When the reaction [C3H4F3S]* + MoO2Cl2 → Cl* + [C3H4F3S]MoO2Cl at a full inhibitor layer of CF3C2H4SH (bound by CF3C2H4SH + OH* → C3H4SF3* + H2O; 2.7 per nm²) on amorphous Al2O3 with 7.2 OH per nm² (1.11 nm² cell) is calculated with HSE06-D3(BJ)//r2SCAN+rVV10 (remark: not checked against measurements; one patch of a glass that a learned potential made; the slab has a lower form), the overall reaction energy, separated reactants to separated products is -0.08 eV.
When Ni/Si-terminated NiSi(111): SiH₂OC(CH₃)(CHC(CH₃)(O))* -> SiHOC(CH₃)(CHC(CH₃)(O))* + H* is calculated with rev-vdW-DF2 (remark: not checked against measurements), the energy change of the surface reaction, each species adsorbed on its own is -0.32 eV.
We ran HSE06-D3(BJ)//r2SCAN+rVV10 on the reaction Ge2H6 → GeH2(GeH3)* + H* (opening one of the surface's Si-Si bonds) on Cl-terminated Si(100)-(2×1), one Cl per surface dimer atom (1.18 nm² cell) (remark: not checked against measurements) and found that its reaction energy with the products still adsorbed, referenced to the separated reactants is 0.39 eV.
We ran optB88-vdW//rev-vdW-DF2 on HCl* dissociation into Cl* and H* on F-precovered, Si-terminated tetragonal MoSi₂(112) (9.7 F/nm²) (1.24 nm² cell) (remark: not checked against measurements; the surface itself rearranges; the layer rearranges into a higher form than its reference, and a lower one may exist; may include a further rebuilding of the surface) and found that its energy change of the surface reaction, each species adsorbed on its own is -0.65 eV.
We ran rev-vdW-DF2 on *RuO₂ → *RuO + *O on CO*-precovered Ru(0001), 3.9 CO* nm⁻² (1.02 nm² cell) (remark: this method puts whole depositions too far uphill) and found that its energy change of the surface reaction, each species adsorbed on its own is -0.56 eV.
We ran rev-vdW-DF2//r2SCAN+rVV10 on the reaction Pb (adatom) + Si (top layer) → Pb (top layer) + Si (adatom) (an adatom's exchange into the top layer) on clean Si(001)-2×1 (2.36 nm² cell) (remark: not checked against measurements) and found that its reaction energy ΔE is 0.33 eV.
When the reaction MoH(Cp)* → Mo(Cp)* + H* on Mo(321) is calculated with r2SCAN+rVV10//rev-vdW-DF2 (remark: this method puts whole depositions too far uphill), the energy change of the surface reaction, each species adsorbed on its own is -0.07 eV.
We ran r2SCAN+rVV10//rev-vdW-DF2 on scission of surface-bound CH₃NH₂ into surface-bound CH₃ and NH₂ on Ir(111) (remark: not checked against measurements) and found that its energy change of the surface reaction, each species adsorbed on its own is 0.17 eV.
When scission of surface-bound CH₂NH into surface-bound CH₂ and NH on Cu(111) is calculated with optB88-vdW//rev-vdW-DF2 (remark: not checked against measurements), the energy change of the surface reaction, each species adsorbed on its own is 0.93 eV.
When CH₃N(CH)CH₂CN(CH₃)CH₃* + O* → CH₃N(C)CH₂CN(CH₃)CH₃* + OH* on Ni(111) is calculated with r2SCAN+rVV10//rev-vdW-DF2 (remark: not checked against measurements), the energy change of the surface reaction, each species adsorbed on its own is -0.36 eV.
When the reaction RhO(CH2CHCH2)* → Rh(CH2CHCH2)* + O* on Rh(111) is calculated with optB88-vdW//rev-vdW-DF2 (remark: this method puts whole depositions too far uphill), the energy change of the surface reaction, each species adsorbed on its own is -0.04 eV.
We ran RPBE//rev-vdW-DF2 on the Ti(NH)I₃*-to-Ti(HI)NI₂* step over the N/Ti-terminated TiN(100) facet (remark: this method puts whole depositions too far uphill; a bond is so stretched that an adsorbate may be little more than its pieces) and found that its energy change of the surface reaction, each species adsorbed on its own is 2.12 eV.